a-SiO2 with a surface OH coverage of 4.1 per nm², reaction C4H11O2Si* + H2 → C4H12O2Si + H* at a full inhibitor layer of butyltrihydroxysilane (bound by Si(nBu)(OH)3 + H* → SiC4H11O2* + H2O; 2.8 per nm²), 1.45 nm² periodic slab model
functional: ωB97M-V//r2SCAN+rVV10
remark: r2SCAN+rVV10 missed its lab check on layers' densities and losses; one patch of a glass that a learned potential made; the slab has a lower form
reaction barrier from the adsorbed state: 2.75 eV
transition-state energy referenced to the reactants at infinite separation: 2.65 eV
reaction energy from the separated reactants to the adsorbed products: 0.88 eV
reaction energy between isolated reactants and isolated products: 2.26 eV
energy of desorption of the volatile product: 1.38 eV

bare TiN(100), reaction [C5H4N]* + Mo(cht)(CO)3 → [C5H4N]Mo(cht)(CO)2* + CO (Mo(cht)(CO)3 = tricarbonyl(cycloheptatriene)molybdenum) at a full inhibitor layer of pyridine (bound by pyridine → C5H4N* + ½ H2; 4.5 per nm²), less one molecule per cell,, 1.78 nm² cell
functional: optB88-vdW//r2SCAN+rVV10
remark: not checked against measurements; a spectator ligand has slipped on or left its metal; its electronic state is in doubt
reaction barrier from the adsorbed state: 2.81 eV

H/Si0.5Ge0.5(100)-(2×1) (two H per dimer, one on each atom), reaction Ge-H* + Si3H8 → Ge-SiH3* + SiH3(SiH3), 1.22 nm² periodic slab model
functional: rev-vdW-DF2//r2SCAN+rVV10
remark: r2SCAN+rVV10 missed its lab check on barriers; one random arrangement of the alloy
reaction barrier from the adsorbed state: 2.05 eV
transition-state energy referenced to the reactants at infinite separation: 1.60 eV

Ge(100)-2×1:H, with a single H on every dimer atom, reaction Si2H6 → SiH2(SiH3)* + H*, 1.28 nm² periodic slab model
functional: rev-vdW-DF2//r2SCAN+rVV10
remark: r2SCAN+rVV10 missed its lab check on barriers
reaction barrier from the adsorbed state: 1.69 eV
transition-state energy referenced to the reactants at infinite separation: 1.35 eV

disordered RuO2 layer on Ru(0001), with 3.8 OH per nm² (a model of ruthenium's native oxide), carrying the product of O-H* + MoOCl4 → O-MoOCl3* + HCl, reaction MoOCl3* + H2 → MoHOCl2* + HCl, 1.57 nm² periodic slab model
functional: r2SCAN+rVV10
remark: not checked against measurements; one patch of a glass that a learned potential made
reaction barrier from the adsorbed state: 1.02 eV
transition-state energy referenced to the reactants at infinite separation: 0.89 eV
reaction energy from the separated reactants to the adsorbed products: 0.76 eV
reaction energy between isolated reactants and isolated products: 1.02 eV
energy of desorption of the volatile product: 0.26 eV

amorphous HfO2 with 6.7 OH per nm², carrying the product of O-H* + Ru(EtCp)(dmpd) → O-Ru(EtCp)* + Hdmpd, reaction Ru(EtCp)* + H2 → RuH* + EtCpH, 1.19 nm² cell
functional: optB88-vdW//r2SCAN+rVV10
remark: not checked against measurements; from a constrained structure, not a true saddle; one patch of a glass that a learned potential made; the reference surface relaxed to a lower form
reaction barrier from the adsorbed state: 0.71 eV
transition-state energy referenced to the reactants at infinite separation: 0.56 eV

hydroxylated monoclinic ZrO2(-111), with 4.5 bridging OH per nm², carrying the product of O-H* + MoO2(acac)2 → O-MoO2(acac)* + Hacac, reaction MoO2(acac)* + H2 → MoHO(OH)(acac)*, 1.33 nm² periodic slab model
functional: ωB97M-V//r2SCAN+rVV10
remark: not checked against measurements
reaction barrier from the adsorbed state: 1.63 eV
transition-state energy referenced to the reactants at infinite separation: 1.44 eV
reaction energy from the separated reactants to the adsorbed products: 0.24 eV

(110)-oriented Mo with a (2×1) superstructure of O in threefold hollows (one O per two surface Mo atoms), reaction Ru(tmm)(CO)3 → C7H5O3Ru* + H* (by C-H scission, on the surface's metal atoms; Ru(tmm)(CO)3 = tricarbonyl(trimethylenemethane)ruthenium), 1.12 nm² periodic slab model
functional: rev-vdW-DF2//r2SCAN+rVV10
remark: r2SCAN+rVV10 missed its lab check on barriers; a lower, reacted state exists; the saddle may be that of another motion
reaction barrier from the adsorbed state: 0.92 eV

a-Si3N4 with an areal density of 4.3 per nm² for NH2 and 4.3 per nm² for NH, reaction Mo(C6H6)2 → Mo(C6H6)* + C6H6 at a full inhibitor layer of acetylacetone (enol) (bound by Hacac + NH2* → C5H7O2* + NH3; 3.4 per nm²), less one molecule per cell,, 1.16 nm² periodic slab model
functional: optB88-vdW//r2SCAN+rVV10
remark: not checked against measurements; an unconfirmed saddle; its edge-sharing tetrahedra may be unusually reactive; one patch of a glass that a learned potential made; the slab has a lower form
reaction barrier from the adsorbed state: 2.27 eV

native oxide of Co metal (wurtzite CoO(0001) model, 5.7 bridging OH groups per nm²), reaction Ru(cymene)(chd) → C16H21Ru* + H* (by C-H scission, and then H2O leaves to the gas, taking the surface's OH with it; Ru(cymene)(chd) = (1,3-cyclohexadiene)(p-cymene)ruthenium), 1.40 nm² periodic slab model
functional: HSE06-D3(BJ)//r2SCAN+rVV10
remark: r2SCAN+rVV10 missed its lab check on barriers; a lower path may exist
reaction barrier from the adsorbed state: 1.33 eV
transition-state energy referenced to the reactants at infinite separation: 0.12 eV

pristine Cu(111), reaction Al(iBu)3 → AlC8H18* + C4H8* + H* (in which further bonds part too; Al(iBu)3 = triisobutylaluminium), 1.48 nm² periodic slab model
functional: r2SCAN+rVV10
remark: this method missed its lab check on barriers; a lower path may exist
reaction barrier from the adsorbed state: 0.90 eV
transition-state energy referenced to the reactants at infinite separation: -0.93 eV

(110)-oriented W with a (2×1) superstructure of O in threefold hollows (one O per two surface W atoms), reaction Ru(EtCp)2 → Ru(EtCp)* + EtCp* (Ru(EtCp)2 = bis(ethylcyclopentadienyl)ruthenium), 1.13 nm² periodic slab model
functional: r2SCAN+rVV10
remark: this method missed its lab check on barriers; the saddle covers only part of the step
reaction barrier from the adsorbed state: 1.28 eV
transition-state energy referenced to the reactants at infinite separation: 0.23 eV

Si(100)-2×1:Cl, with a single Cl on every dimer atom, reaction SnCl4 → SnCl3* + Cl* (opening one of the surface's Si-Si bonds), 1.18 nm² periodic slab model
functional: optB88-vdW//r2SCAN+rVV10
remark: r2SCAN+rVV10 missed its lab check on barriers; an approximate top, which may be no true saddle; its electronic state is in doubt
reaction barrier from the adsorbed state: 1.74 eV
transition-state energy referenced to the reactants at infinite separation: 1.30 eV

Cu2O(100) with 5.6 bridging OH per nm² (a model of copper's native oxide), carrying the product of O-H* + MoO2(acac)2 → O-MoO2(acac)* + Hacac, reaction MoO2(acac)* + H2 → MoHO(OH)(acac)*, 1.43 nm² periodic slab model
functional: optB88-vdW//r2SCAN+rVV10
remark: not checked against measurements; the precursor's own reaction is doubtful
reaction barrier from the adsorbed state: 1.36 eV
transition-state energy referenced to the reactants at infinite separation: 1.24 eV
reaction energy from the separated reactants to the adsorbed products: 0.31 eV

pristine Pt(111), reaction C6H9* + H2 → hexyne + H* at a full inhibitor layer of 3-hexyne (bound by hexyne → C6H9* + ½ H2; 3.0 per nm²), 1.67 nm² periodic slab model
functional: optB88-vdW//r2SCAN+rVV10
remark: r2SCAN+rVV10 missed its lab check on layers' densities and losses
reaction barrier from the adsorbed state: 0.86 eV
transition-state energy referenced to the reactants at infinite separation: 0.76 eV
largest barrier from a minimum on the path itself: 0.82 eV
reaction energy from the separated reactants to the adsorbed products: -0.74 eV
reaction energy between isolated reactants and isolated products: 1.25 eV
energy of desorption of the volatile product: 2.00 eV

bare Ru(0001), reaction C12H28NSi* → CH2* + C11H26NSi* at a full inhibitor layer of (dimethylamino)dimethyl(octyl)silane (bound by SiMe2(nOct)(NMe2) → SiC12H28N* + ½ H2; 1.9 per nm²), 1.57 nm² cell
functional: RPBE//r2SCAN+rVV10
remark: r2SCAN+rVV10 missed its lab check on layers' densities and losses; some of the layer's molecules broke further as it was packed; the reference surface relaxed to a lower form
kinetic barrier: 0.29 eV

fully H-covered 4H-SiC(0001) with one adatom on each top Si site, reaction Si-H* + Hf(OtBu)4 → Si-OtBu* + HfH(OtBu)3 (Hf(OtBu)4 = tetrakis(tert-butoxo)hafnium), 1.56 nm² periodic slab model
functional: r2SCAN+rVV10
remark: this method missed its lab check on barriers; a lower path may exist; on the hexagonally stacked one of this polytype's two terraces
reaction barrier from the adsorbed state: 2.96 eV
transition-state energy referenced to the reactants at infinite separation: 2.28 eV

bare WC(0001) with W termination, reaction Hf(NEtMe)4 → Hf(NEtMe)3* + NEtMe* (Hf(NEtMe)4 = tetrakis(ethylmethylamido)hafnium), 0.88 nm² periodic slab model
functional: r2SCAN+rVV10
remark: this method missed its lab check on barriers; a lower, reacted state exists; crowded by its periodic images
reaction barrier from the adsorbed state: 0.89 eV

hexagonal La2O3(0001) surface with a hydroxyl density of 10.0 OH/nm², reaction O-H* + Ru(tmm)(CO)3 → O-Ru(CO)3(tmm·H)* (Ru(tmm)(CO)3 = tricarbonyl(trimethylenemethane)ruthenium), 1.20 nm² periodic slab model
functional: optB88-vdW//r2SCAN+rVV10
remark: r2SCAN+rVV10 missed its lab check on barriers; includes a rearrangement of the surface; the saddle may be that of another motion; the slab has a lower form; the surface has many forms, and lower ones may exist
reaction barrier from the adsorbed state: 0.90 eV

pristine cubic TaN(100), distorted, reaction HfCp(OMe)3 → Hf(C5H5)(OMe)2* + OMe* (HfCp(OMe)3 = (cyclopentadienyl)trimethoxohafnium), 1.54 nm² periodic slab model
functional: rev-vdW-DF2//r2SCAN+rVV10
remark: r2SCAN+rVV10 missed its lab check on barriers; a structure isn't fully relaxed; its electronic state is in doubt; the ideal slab's distortion is peculiar to this cell
reaction barrier from the adsorbed state: 1.79 eV
transition-state energy referenced to the reactants at infinite separation: -2.13 eV

AlN(0001), with NH2 on three in four of the top Al atoms and NH3 on the rest, carrying the product of N-H* + MoCp2H2 → N-MoH2(C5H5)* + CpH, reaction MoH2(C5H5)* + H2 → MoH3* + CpH, 1.00 nm² periodic slab model
functional: optB88-vdW//r2SCAN+rVV10
remark: not checked against measurements; a higher saddle may lie on the way; a spin crossing wasn't calculated; the polar slab has an unscreened field; the precursor's own reaction is doubtful
reaction barrier from the adsorbed state: 1.33 eV
transition-state energy referenced to the reactants at infinite separation: 1.22 eV

a-TiO2 (4.1 OH nm⁻²) holding the O-Ru(C5H5)* left by the reaction of bis(cyclopentadienyl)ruthenium with O-H*, which releases cyclopentadiene, reaction Ru(C5H5)* + H2 → RuH* + CpH, 1.46 nm² periodic slab model
functional: HSE06-D3(BJ)//r2SCAN+rVV10
remark: not checked against measurements; a higher saddle may lie on the way; includes a rearrangement of the surface; one patch of a glass that a learned potential made; the adsorbed and transition states count from slightly different forms of the surface; the reference surface relaxed to a lower form
reaction barrier from the adsorbed state: 1.42 eV

rutile SnO2(110) with 4.7 nm⁻² terminal OH and 4.7 nm⁻² bridging OH, reaction O-H* + Ru(EtCp)2 → O-Ru(EtCp)* + EtCpH (Ru(EtCp)2 = bis(ethylcyclopentadienyl)ruthenium), 1.29 nm² periodic slab model
functional: optB88-vdW//r2SCAN+rVV10
remark: r2SCAN+rVV10 missed its lab check on barriers; an electron probably moves on adsorption; sensitive to the slab's thickness
reaction barrier from the adsorbed state: 2.02 eV

product state of O-H* + MoO2(acac)2 → O-MoO2(acac)* + Hacac on a-Ta2O5 at 4.7 OH nm⁻², reaction MoO2(acac)* + H2 → MoHO(OH)(acac)*, 1.27 nm² periodic slab model
functional: rev-vdW-DF2//r2SCAN+rVV10
remark: not checked against measurements; one patch of a glass that a learned potential made; the precursor's own reaction is doubtful; the reference surface relaxed to a lower form; the slab has a lower form
reaction barrier from the adsorbed state: 1.60 eV
transition-state energy referenced to the reactants at infinite separation: 1.49 eV
reaction energy from the separated reactants to the adsorbed products: 0.77 eV